With transition-state theory with Eckart tunneling on PBE0-D3(BJ)//ωB97X-D3(BJ) (ωB97X-V for some structures), we obtain for the gas-phase formation of MoHCl3 and SiHCl3 from MoCl4 and SiH2Cl2 via ligand exchange (remark: not checked against measurements) a log₁₀ of the rate coefficient in cm³ molecule⁻¹ s⁻¹ at 100 °C in the high-pressure limit of -26.1, a log₁₀ of the rate coefficient in cm³ molecule⁻¹ s⁻¹ at 200 °C in the high-pressure limit of -23.7, a log₁₀ of the rate coefficient in cm³ molecule⁻¹ s⁻¹ at 300 °C in the high-pressure limit of -22.1 and a log₁₀ of the rate coefficient in cm³ molecule⁻¹ s⁻¹ at 400 °C in the high-pressure limit of -21.0.